First-principles data

AgGaSeTe (Cc) by HSE06@PBE => calculated lowest direct band-gap energy E_dir 1.141 eV
MgCd2ZnS4 (Pm), +2.4% biaxial strain in the (001) plane, other dimensions held by HSE06@PBE => calculated lowest direct band-gap energy E_dir 2.545 eV
rock salt rubidium chloride (Fm-3m) by GW (G0W0@LDA) => calculated lowest direct band-gap energy E_dir 7.707 eV [observed: band gap = 8.2 eV (rocksalt, 80 K, direct, Γ15(3/2)-Γ1 interband threshold, optical absorption)]
SnSi4C5 (R3m) by GGA-PBEsol => calculated lowest direct band-gap energy E_dir 2.373 eV